bare Si(100) slab with p(2×2) dimer buckling, Si atom (bonded to 3 H and N) of intact adsorbed SiH3(NEt2), θ = 0.85 nm⁻² by PBEsol ΔSCF on r2SCAN+rVV10 geometries (remark: its lab check passed, but had no case like this; at best metastable, as a reacted form is lower) → silicon 2p3/2 ionisation energy referred to the adsorbate-free surface's vacuum level after calibration against a single measured line 106.06 eV, EB(Si 2p3/2) − EB(substrate Si 2p3/2) 1.72 eV
orthorhombic Si2ON2 (space group Cmc2_1), W substituting for Si (W_Si), dopant-favourable growth limit, (Δμ_W, Δμ_Si) = (0, -1.48) eV with respect to the elements by r2SCAN with HSE06 band edges (remark: not checked against measurements) → formation energy in the +2 charge state with the Fermi level at the valence band maximum -0.97 eV, formation energy in the +1 charge state with the Fermi level at the valence band maximum 0.69 eV, formation energy in the 0 charge state with the Fermi level at the valence band maximum 3.80 eV, formation energy in the -1 charge state with the Fermi level at the valence band maximum 8.57 eV, formation energy in the -2 charge state with the Fermi level at the valence band maximum 13.59 eV, formation energy (EF = Eg/2) 3.80 eV
NH2/NH-terminated β-Si3N4(0001) with 6.0 NH2 nm⁻² and 6.0 NH nm⁻², Hf atom (in C6H18HfN3; bonded to 3 N, and to 2 N of the surface) of the adsorbed product of the step N-Hf(NEtMe)3* + NH3 → N-Hf(NH2)(NEtMe)2* + HNEtMe (earlier: Hf(NEtMe)4 binds at N-H and loses NEtMe as HNEtMe), θ = 0.67 nm⁻² by r2SCAN+rVV10 (remark: the product may have lower forms) → shortest Hf–N bond length 2.05 Å, max. Hf-N bond distance 2.10 Å, shortest adsorbate–surface Hf–N distance 2.12 Å, d_max(Hf–N_surf) 2.57 Å, Δz above the uppermost heavy atom of the adsorbate-free surface 1.5 Å
reaction Cu(CH3C(O)CHC(CH2)O)(acac)* → Cu(acac)* + CH3C(O)CHC(CH2)O* on Al-terminated θ-CuAl2(001), acac: acetylacetonate by RPBE//rev-vdW-DF2 (remark: the surface itself rearranges; a bond is so stretched that an adsorbate may be little more than its pieces) → Ea from the adsorbed reactant 0.50 eV